DFT results

Crystal	Space group	Case	Functional	Remark	Result
amorphous oxide with a metal composition of In:Ga:Zn = 3:1:1	-	O atom (bonded to 1 In and 2 Zn at 1.96 to 2.01 Å), defect-free, quenched sample 7	HSE06 on r2SCAN geometries	such values missed their lab check; a learned potential made the glass	nuclear quadrupole coupling constant C_Q of ¹⁷O 5.69 MHz
amorphous oxide of In and Zn in the atomic ratio 1:1	-	In atom (bonded to 6 O at 2.10 to 2.39 Å), defect-free, quenched sample 6	HSE06 on r2SCAN geometries	such values missed their lab check, which had only other elements; a learned potential made the glass; the sign means little, as η is near 1	¹¹⁵In quadrupolar coupling constant C_Q 181 MHz
wurtzite GaN	P6_3mc, hexagonal	complex formed by Ge on the Ga site and Fe on the Ga site, charge +1, spin 5/2, about Cs symmetry, nucleus: Ga with 4 N at 1.95 Å, 3.19 Å from the atom with the most spin	r2SCAN on HSE06 geometries	the isotropic part lacks core polarization; in a test radical the isotropic part was over 25% off the all-electron value	Fermi contact term for ⁶⁹Ga 6.31 MHz; ⁶⁹Ga anisotropic hyperfine parameter b (A∥ = a + 2b) 1.25 MHz
Hf0.5Zr0.5O2/SiO2 on Si(001)	-	O atom (bonded to 2 Hf at 1.97 to 2.31 Å and 1 Zr at 2.16 Å; 3.5 Å from the defect's centre; 2.3 Å into the amorphous Hf0.5Zr0.5O2 from the SiO2/Hf0.5Zr0.5O2 interface nearest the channel's lower face) at interstitial H (charge -1; 4.4 Å into the amorphous Hf0.5Zr0.5O2 from the SiO2/Hf0.5Zr0.5O2 interface nearest the channel's lower face) in a stack	HSE06	one small model of the interface; includes a wider rearrangement of the stack	IAO-derived net atomic charge q(O) in the ground state -0.77 e